First-principles data

1. β-Ga2O3 [C2/m], Al on Ga's site next to Fe on Ga's site, charge +1, spin 2, on the Ga site with 6 O at a mean 2.00 Å and the Ga site with 6 O at a mean 2.00 Å, about C1 symmetry, nucleus: Ga with 4 O at 1.82 to 1.90 Å, 3.29 Å from the atom with the most spin: DFT-HSE06 (remark: the ground state is unsure; the isotropic part lacks core polarization) ⁶⁹Ga isotropic hyperfine coupling 7.82 MHz, b(⁶⁹Ga) (axial hf term, A∥ = a + 2b) 0.83 MHz
2. gaseous CoBr3, name: cobalt tribromide: G0W0@ωB97X-D3(BJ)//ωB97X-D3(BJ) (remark: not checked against measurements) ionization energy of occupied level 7, counted from the highest, degenerate levels grouped 11.6 eV, ionization energy of occupied level 8, counted from the highest, degenerate levels grouped 11.9 eV, ionization energy of occupied level 9, counted from the highest, degenerate levels grouped 12.0 eV, ionization energy of occupied level 10, counted from the highest, degenerate levels grouped 12.4 eV, ionization energy of occupied level 11, counted from the highest, degenerate levels grouped 12.5 eV, ionization energy of occupied level 12, counted from the highest, degenerate levels grouped 13.4 eV
3. Rh [Fm-3m], substitutional-interstitial Ti-O pair (Ti on the Rh site), cell with 108 lattice sites, defect–defect distance 3.19 Å, 2 bridging host atoms, O 4-fold coordinated to Rh: DFT-r2SCAN change in relaxation volume upon pair formation -0.1 Å^3, greatest distance moved by a host atom 0.27 angstrom, net Bader charge of titanium 1.52 e, minimum Ti-Rh distance 2.65 angstrom, distance of the titanium atom from its nominal lattice position 0.04 angstrom, net Bader charge of oxygen -0.86 e
4. cubic AlSb, Fe_i, RTA at 300 K, 1×10^20 uncharged defects per cm³, each with 2 unpaired electrons: r²SCAN + T-matrix and Boltzmann transport (remark: this method missed its lab check; leaves out scattering by the defect's spin or reorientation) frequency below which phonons carry 50% of the heat 1.4 THz, phonon MFP at 50% thermal conductivity accumulation 250 nm
5. α-cristobalite SiO2(101) surface with 4.9 single silanol groups per nm², band of the symmetric Si-C stretch of CH3 bonded to Si (mixed with the symmetric Si-O stretch of O bonded to two Si; one mode per cell) at the reacting site before the step O-SiMe3* + SiH2(NEt2)2 → O-SiH2(NEt2)* + SiMe3(NEt2) (earlier: SiMe3(NMe2) binds at O-H and loses NMe2 as HNMe2), 1.6 nm² supercell: r²SCAN+rVV10 (remark: such values missed their lab check in r2SCAN+rVV10; less sure, as it couples to atoms that were held) ω_harm 600 cm⁻¹, harmonic wavenumber ν̃ of the deuterated analogue (D instead of H) 545 cm⁻¹
6. amorphous Ga-Zn oxide (Ga:Zn = 2:1), O atom (bonded to 2 Ga and 1 Zn; 3.11 Å from the defect) at an O vacancy holding one H (charge -1; as H on metal; the missing O was bonded to 2 Ga and 1 Zn; nearest metals Zn at 1.8 Å, Ga at 1.8 Å, Ga at 2.4 Å, Ga at 3.0 Å and Ga at 3.2 Å): HSE06 on r²SCAN geometries (remark: such values missed their lab check; a learned potential made the glass; it may ionize in a larger cell; metals trap two of the electrons) ¹⁷O quadrupole coupling C_Q (eQV_zz/h) -4.60 MHz
7. ordered Hf0.5Zr0.5O2 [Pc], La_Zr-Ti_Hf, polar orthorhombic phase, Hf and Zr in alternate (001) planes, charge -2, spin 1/2, about C1 symmetry, nucleus: Hf with 7 O at 2.05 to 2.27 Å, 3.56 Å from the atom with the most spin: r²SCAN on HSE06 geometries integrated spin magnetization in the atom's Voronoi volume 0.001 electrons
8. Mg at the Σ13 (431)[-111] symmetric tilt grain boundary in fcc Cu, substituting for Cu, 1.02 solute atoms per nm²: LAK + Landauer transport (remark: the same calculation in r2SCAN missed its lab check on pure metals' clean boundaries; may not be converged) added area-specific resistance vs. the undoped boundary -0.004 fΩ m², ASR (area-specific resistance) 0.142 fΩ m², average probability of electron reflection 14.1 %, G/A (Landauer) 0.9912 ×10¹⁵ S/m²
9. polar orthorhombic (Pca21) ZrO2 with Sc on 12.5% of the cation sites and compensating vacancies on 3.12% of the O sites, (001) film at 0% biaxial strain, one quasi-random Zr28Sc4O62 cell, uniform polarization reversal through the tetragonal structure: DFT-PBEsol (remark: the same calculation in r2SCAN+rVV10 missed its lab check; real films switch at far lower fields) forward-switching intrinsic Ec, from the steepest gradient of the energy–polarization path 4.6 MV/cm, intrinsic Ec from the steepest slope of the path (backward) 3.9 MV/cm
10. aqueous-phase hydrolysis of the Si-Ge linkage by water in the Si(OH)2F-GeH3 cluster representing SiGe, +3 explicit H2O, pure H2O, associative: LC-ωPBE-D3(BJ)/SMD//B3LYP-D4 (remark: this method missed its lab check) ΔG of the product complex vs. separated reactants (25 °C) -85.9 kJ/mol
11. wurtzite BeO [P63mc], F_O-v_O, minimum-energy configuration at every charge state: DFT-r2SCAN (remark: its two charges lie on unlike sites or axes; not checked against measurements) trap level Et − Ev (0/−) 6.65 eV, pressure coefficient of ε(0/-1) − EV 17 meV/GPa, ∂(E_CBM − ε(0/-1))/∂P 33 meV/GPa
12. the reaction Ir(C2H4)2(acac)* → Ir(C2H4)2* + acac* on Ir(111) precovered with 2.5 acac per nm², 1.61 nm² cell, acac: acetylacetonate: RPBE//rev-vdW-DF2 (remark: the barrier may be far too high, as the path may not begin at the reactant's lowest pose; it binds differently on the clean surface) TS energy shift, covered minus clean surface, gas-referenced 4.06 eV